Calculated properties

DFT (r2SCAN) gives tetragonal InZrSe (P4/nmm) a density of 7.216 g/cm³, a mean distance to the nearest neighbour of 2.825 Å, a lattice constant a of 3.881 Å, a lattice constant c of 8.711 Å and a mean distance from the In site to its 4 nearest neighbours of 2.744 Å.
DFT (r2SCAN) gives tetragonal CuPt2Sc (I4/mmm) a density of 13.59 g/cm³, a mean distance to the nearest neighbour of 2.754 Å, a lattice constant a of 4.027 Å, a lattice constant c of 7.517 Å and a mean distance from the Cu site to its 12 nearest neighbours of 2.785 Å.
hybrid DFT (HSE06) predicts that rhombohedral AuKH2 (R-3m) has a density of 4.355 g/cm³, a mean distance to the nearest neighbour of 1.924 Å, a lattice constant a of 4.525 Å, a lattice constant c of 15.36 Å and a mean distance from the K site to its 6 nearest neighbours of 2.769 Å.
r2SCAN+D3(BJ) predicts that monoclinic InSbSTe2 (C2/m) has a density of 5.907 g/cm³, a mean distance to the nearest neighbour of 2.759 Å, a lattice constant a of 19.71 Å, a lattice constant b of 4.093 Å, a lattice constant c of 7.334 Å and a β of the conventional cell of 95.47 °.
DFT (r2SCAN) gives cubic V2W (Fd-3m) a density of 11.25 g/cm³, a mean distance to the nearest neighbour of 2.603 Å, a lattice constant a of 6.961 Å and a mean distance from the V site to its 6 nearest neighbours of 2.461 Å.
DFT (r2SCAN) predicts that MgIn2Se2Te2 (P1) has a density of 4.864 g/cm³, a mean distance to the nearest neighbour of 2.658 Å, a lattice constant a of 6.068 Å, a lattice constant b of 6.174 Å, a lattice constant c of 7.389 Å and a mean distance from the In site to its 4 nearest neighbours of 2.712 Å.
DFT (r2SCAN) gives hexagonal SO3 (P6_322) a density of 4.466 g/cm³, a mean distance to the nearest neighbour of 1.697 Å, a lattice constant a of 4.219 Å, a lattice constant c of 3.863 Å and a mean distance from the S site to its 6 nearest neighbours of 1.697 Å. Measurements on SO3 (phase not stated) find a density of 2.285 g/cm³ (195 K).
DFT (r2SCAN) gives hexagonal SnTi (P6_3/mmc) a density of 6.221 g/cm³, a mean distance to the nearest neighbour of 2.813 Å, a lattice constant a of 3.916 Å, a lattice constant c of 6.696 Å and a mean distance from the Sn site to its 6 nearest neighbours of 2.813 Å.
hybrid DFT (HSE06) gives orthorhombic Y4Se3S3 (Pmc2_1) a density of 4.948 g/cm³, a mean distance to the nearest neighbour of 2.790 Å, a lattice constant a of 3.938 Å, a lattice constant b of 15.89 Å, a lattice constant c of 7.389 Å and a mean distance from the Y site to its first shell of neighbours of 2.909 Å.
DFT (r2SCAN) gives In5P4Sb (Imm2) a density of 4.963 g/cm³, a mean distance to the nearest neighbour of 2.582 Å, a lattice constant a of 4.266 Å, a lattice constant b of 21.35 Å, a lattice constant c of 6.022 Å and a mean distance from the In site to its 4 nearest neighbours of 2.615 Å.
DFT (r2SCAN) gives monoclinic NbZrCN (P2_1/m) a density of 7.421 g/cm³, a mean distance to the nearest neighbour of 2.237 Å, a lattice constant a of 5.561 Å, a lattice constant b of 3.208 Å, a lattice constant c of 5.595 Å and a β of the conventional cell of 109.6 °.
DFT (PBEsol) predicts that hexagonal PdRbH3 (P6_3/mmc) has a density of 4.078 g/cm³, a mean distance to the nearest neighbour of 2.036 Å, a lattice constant a of 5.918 Å, a lattice constant c of 5.234 Å and a mean distance from the Rb site to its 6 nearest neighbours of 2.997 Å.
DFT (r2SCAN) predicts that orthorhombic Au2MgLi (Cmmm) has a density of 10.94 g/cm³, a mean distance to the nearest neighbour of 2.736 Å and a mean distance from Li to its 14 nearest neighbours of 2.915 Å.
DFT (r2SCAN) gives tetragonal SnCu2Ni2 (I4mm) a density of 9.327 g/cm³, a mean distance to the nearest neighbour of 2.503 Å, a lattice constant a of 3.089 Å, a lattice constant c of 13.55 Å and a mean distance from the Ni site to its first shell of neighbours of 2.663 Å.
DFT (r2SCAN) predicts that Zr2Zn3Si (Pmm2) has a density of 6.769 g/cm³, a mean distance to the nearest neighbour of 2.563 Å, a lattice constant a of 3.295 Å, a lattice constant b of 4.185 Å, a lattice constant c of 7.236 Å and a mean distance from the Si site to its 3 nearest neighbours of 2.427 Å.
DFT (r2SCAN) gives tetragonal CaLiRbTe2 (I-4m2) a density of 3.448 g/cm³, a mean distance to the nearest neighbour of 3.208 Å, a lattice constant a of 4.886 Å, a lattice constant c of 15.64 Å and a mean distance from the Ca site to its 4 nearest neighbours of 2.988 Å.
DFT (r2SCAN) predicts that rhombohedral GaCuSi2O6 (R32) has a density of 5.651 g/cm³, a mean distance to the nearest neighbour of 1.820 Å, a lattice constant a of 4.841 Å, a lattice constant c of 12.40 Å and a mean distance from the Ga site to its 3 nearest neighbours of 1.859 Å.
DFT (r2SCAN) gives tetragonal PdTa2 (I4/mcm) a density of 14.99 g/cm³, a mean distance to the nearest neighbour of 2.669 Å, a lattice constant a of 6.389 Å, a lattice constant c of 5.081 Å and a mean distance from the Pd site to its 10 nearest neighbours of 2.695 Å.
DFT (r2SCAN) predicts that orthorhombic Al2In3NSb4 (Imm2) has a density of 5.403 g/cm³, a mean distance to the nearest neighbour of 2.445 Å, a lattice constant a of 4.332 Å, a lattice constant b of 21.66 Å, a lattice constant c of 5.892 Å and a mean distance from the Sb site to its 4 nearest neighbours of 2.769 Å.
DFT (r2SCAN) gives NbZrMo4 (F-43m) a density of 8.894 g/cm³, a mean distance to the nearest neighbour of 2.806 Å, a lattice constant a of 7.513 Å and a mean distance from the Nb site to its 16 nearest neighbours of 3.149 Å.
DFT (r2SCAN) predicts that tetragonal Au2RhTa (P4/mmm) has a density of 17.15 g/cm³, a mean distance to the nearest neighbour of 2.844 Å, a lattice constant a of 4.057 Å, a lattice constant c of 3.987 Å and a mean distance from the Au site to its 12 nearest neighbours of 2.852 Å.
DFT (r2SCAN) gives orthorhombic Pt2Ta (Immm) a density of 20.02 g/cm³, a mean distance to the nearest neighbour of 2.792 Å, a lattice constant a of 2.827 Å, a lattice constant b of 3.928 Å, a lattice constant c of 8.531 Å and a shortest distance from Pt to another atom of 2.791 Å.
DFT (PBEsol) predicts that Cd2Mg3ZnO6 (P1) has a density of 4.848 g/cm³, a mean distance to the nearest neighbour of 2.005 Å, a lattice constant a of 5.778 Å, a lattice constant b of 5.778 Å, a lattice constant c of 5.787 Å and a mean distance from the O site to its 4 nearest neighbours of 2.048 Å.
DFT (r2SCAN) gives trigonal In2CdPd9 (P-3m1) a density of 11.27 g/cm³, a mean distance to the nearest neighbour of 2.812 Å, a lattice constant a of 5.652 Å, a lattice constant c of 6.920 Å, a mean distance from In to its 12 nearest neighbours of 2.823 Å and a mean distance from Cd to its 12 nearest neighbours of 2.832 Å.